At the rev-vdW-DF2//r²SCAN+rVV10 level, an inhibitor layer of butanethiol (bound by BuSH + OH* → C4H9S* + H2O) on amorphous HfO2 with 6.7×10¹⁴ OH/cm² (1.19 nm² cell) (remark: r2SCAN+rVV10 missed its lab check on layers' densities and losses; one patch of a glass that a learned potential made) shows an areal density at saturation (limit: no sites left, or further molecules bound more than 0.6 eV less strongly than the first) of 3.3 molecules per nm².
According to r²SCAN+rVV10, an inhibitor layer of (tert-butyl)(dimethylamino)dimethylsilane (bound by SiMe2(tBu)(NMe2) + H* → SiC6H15* + C2H7N) on amorphous SiO2 with 4.1×10¹⁴ OH/cm² (1.45 nm² cell) (remark: this method missed its lab check on layers' densities and losses; one patch of a glass that a learned potential made; the slab has a lower form) has an areal density at saturation (limit: no sites left, or further molecules bound more than 0.6 eV less strongly than the first) of 2.1 molecules per nm².
According to rev-vdW-DF2//r²SCAN+rVV10, an inhibitor layer of butylamine (bound by BuNH2 + OH* → C4H10N* + H2O) on amorphous Al2O3 with 7.2×10¹⁴ OH/cm² (1.11 nm² cell) (remark: r2SCAN+rVV10 missed its lab check on layers' densities and losses; one patch of a glass that a learned potential made; some protons have moved; the full layer is unfavourable at 200 °C and 100 Pa; the slab has a lower form) has an areal density at saturation (limit: no sites left, or further molecules bound more than 0.5 eV less strongly than the first) of 3.6 molecules per nm².
At the RPBE//r²SCAN+rVV10 level, an inhibitor layer of pivalic acid (bound by tBuCOOH → C5H9O2* + ½ H2) on Ru(0001) (clean surface) (1.57 nm² cell) (remark: r2SCAN+rVV10 missed its lab check on layers' densities and losses) shows an areal density at saturation (limit: no sites left, or further molecules bound more than 1.3 eV less strongly than the first) of 2.5 molecules per nm².